DFT results

compound & functional & remark & Allen-Feldman thermal conductivity at 300 K [W m-1 K-1] & thermal diffusivity κ/(ρc) at 300 K [mm²/s] \\
\hline
amorphous Si$_{0.49}$Y$_{0.3}$Al$_{0.21}$O$_{1.023}$N$_{0.481}$ & r²SCAN+rVV10 & a learned potential made the glass; this method failed its lab check; its conductivities tend to be low & 0.862 & 0.404 \\
amorphous (Al$_{2}$O$_{3}$)$_{0.309}$(HfO$_{2}$)$_{0.529}$(Y$_{2}$O$_{3}$)$_{0.162}$ & r²SCAN+rVV10 & a learned potential made the glass; this method failed its lab check; its conductivities tend to be low & 0.875 & 0.355 \\
amorphous (ZnO)$_{0.795}$(In$_{2}$O$_{3}$)$_{0.205}$ & r²SCAN+rVV10 & a learned potential made the glass; this method failed its lab check; its conductivities tend to be low & 0.777 & 0.295 \\
amorphous (Al$_{2}$O$_{3}$)$_{0.488}$(SiO$_{2}$)$_{0.374}$(Ta$_{2}$O$_{5}$)$_{0.138}$ & r²SCAN+rVV10 & a learned potential made the glass; this method failed its lab check; its conductivities tend to be low & 0.928 & 0.421 \\
amorphous (SiO$_{2}$)$_{0.58}$(CaO)$_{0.42}$ & r²SCAN+rVV10 & a learned potential made the glass; this method failed its lab check; its conductivities tend to be low & 0.839 & 0.418 \\
amorphous Si$_{0.73}$Mg$_{0.27}$O$_{0.399}$N$_{0.888}$ & r²SCAN+rVV10 & a learned potential made the glass; this method failed its lab check; its conductivities tend to be low & 1.27 & 0.583 \\
amorphous In$_{12}$As$_{28}$Se$_{60}$ & r²SCAN+rVV10 & a learned potential made the glass; this method failed its lab check; its conductivities tend to be low & 0.165 & 0.119 \\
amorphous Ga$_{7}$Te$_{78}$Se$_{15}$ & r²SCAN+rVV10 & a learned potential made the glass; this method failed its lab check; its conductivities tend to be low & 0.137 & 0.120 \\
amorphous In$_{20}$Ga$_{8}$Se$_{6}$S$_{66}$ & r²SCAN+rVV10 & a learned potential made the glass; this method failed its lab check; its conductivities tend to be low & 0.198 & 0.135 \\
amorphous (SiO$_{2}$)$_{0.907}$(Al$_{2}$O$_{3}$)$_{0.093}$ & r²SCAN+rVV10 & a learned potential made the glass; this method failed its lab check; its conductivities tend to be low & 0.910 & 0.533 \\
amorphous Si54La40Zr6 oxide & r²SCAN+rVV10 & a learned potential made the glass; this method failed its lab check; its conductivities tend to be low & 0.630 & 0.313 \\
amorphous Ga$_{8}$Sb$_{48}$Te$_{44}$ & r²SCAN+rVV10 & a learned potential made the glass; this method failed its lab check; its conductivities tend to be low & 0.151 & 0.127 \\
amorphous Hf69Lu24Zr7 oxide & r²SCAN+rVV10 & a learned potential made the glass; this method failed its lab check; its conductivities tend to be low & 0.791 & 0.320 \\
amorphous (HfO$_{2}$)$_{0.64}$(TiO$_{2}$)$_{0.36}$ & r²SCAN+rVV10 & a learned potential made the glass; this method failed its lab check; its conductivities tend to be low & 0.867 & 0.335 \\
amorphous Ga$_{13}$Ge$_{25}$Se$_{62}$ & r²SCAN+rVV10 & a learned potential made the glass; this method failed its lab check; its conductivities tend to be low & 0.183 & 0.132 \\
amorphous (ZrO$_{2}$)$_{0.72}$(ZnO)$_{0.28}$ & r²SCAN+rVV10 & a learned potential made the glass; this method failed its lab check; its conductivities tend to be low & 1.00 & 0.388 \\
amorphous Ge21As18Te47Se14 & r²SCAN+rVV10 & a learned potential made the glass; this method failed its lab check; its conductivities tend to be low & 0.130 & 0.106 \\
amorphous Ga$_{29}$Sb$_{18}$Se$_{29}$S$_{24}$ & r²SCAN+rVV10 & a learned potential made the glass; this method failed its lab check; its conductivities tend to be low & 0.206 & 0.140 \\
amorphous Hf77Si15Zr8 oxynitride with 42% N & r²SCAN+rVV10 & a learned potential made the glass; this method failed its lab check; its conductivities tend to be low & 0.751 & 0.314 \\
amorphous As$_{20}$Se$_{40}$S$_{40}$ (at.%) & r²SCAN+rVV10 & a learned potential made the glass; this method failed its lab check; its conductivities tend to be low & 0.134 & 0.0998 \\
amorphous (La$_{2}$O$_{3}$)$_{0.37}$(TiO$_{2}$)$_{0.63}$ & r²SCAN+rVV10 & a learned potential made the glass; this method failed its lab check; its conductivities tend to be low & 0.788 & 0.345 \\
amorphous C$_{75}$H$_{25}$ (density 2.478 g/cm³) & r²SCAN+rVV10 & a learned potential made the glass; this method failed its lab check; its conductivities tend to be low & 1.72 & 0.897 \\
amorphous Zr77Zn13Nb5Te5 oxide & r²SCAN+rVV10 & a learned potential made the glass; this method failed its lab check; its conductivities tend to be low & 0.966 & 0.387 \\
amorphous (Al$_{2}$O$_{3}$)$_{0.429}$(SiO$_{2}$)$_{0.571}$ & r²SCAN+rVV10 & a learned potential made the glass; this method failed its lab check; its conductivities tend to be low & 1.10 & 0.522 \\
amorphous La$_{0.43}$Al$_{0.22}$Hf$_{0.18}$Zr$_{0.17}$O$_{0.735}$N$_{0.626}$ & r²SCAN+rVV10 & a learned potential made the glass; this method failed its lab check; its conductivities tend to be low & 0.710 & 0.336 \\
amorphous Si$_{40}$Se$_{60}$ (at.%) & r²SCAN+rVV10 & a learned potential made the glass; this method failed its lab check; its conductivities tend to be low & 0.178 & 0.148 \\
amorphous (Al$_{2}$O$_{3}$)$_{0.385}$(SiO$_{2}$)$_{0.519}$(Ta$_{2}$O$_{5}$)$_{0.096}$ & r²SCAN+rVV10 & a learned potential made the glass; this method failed its lab check; its conductivities tend to be low & 0.887 & 0.432 \\
amorphous (HfO$_{2}$)$_{0.474}$(SiO$_{2}$)$_{0.37}$(Al$_{2}$O$_{3}$)$_{0.156}$ & r²SCAN+rVV10 & a learned potential made the glass; this method failed its lab check; its conductivities tend to be low & 0.696 & 0.318 \\
amorphous (Ta$_{2}$O$_{5}$)$_{0.88}$(Sc$_{2}$O$_{3}$)$_{0.12}$ & r²SCAN+rVV10 & a learned potential made the glass; this method failed its lab check; its conductivities tend to be low & 0.700 & 0.312 \\
amorphous (Al$_{2}$O$_{3}$)$_{0.316}$(HfO$_{2}$)$_{0.434}$(TiO$_{2}$)$_{0.25}$ & r²SCAN+rVV10 & a learned potential made the glass; this method failed its lab check; its conductivities tend to be low & 0.962 & 0.382 \\
amorphous Si$_{71}$B$_{5}$H$_{24}$ (at.%, density 1.995 g/cm³) & r²SCAN+rVV10 & a learned potential made the glass; the alloy has partly unmixed; this method failed its lab check; its conductivities tend to be low & 0.551 & 0.333 \\
amorphous (HfO$_{2}$)$_{0.718}$(Y$_{2}$O$_{3}$)$_{0.218}$(Ta$_{2}$O$_{5}$)$_{0.064}$ & r²SCAN+rVV10 & a learned potential made the glass; this method failed its lab check; its conductivities tend to be low & 0.839 & 0.338 \\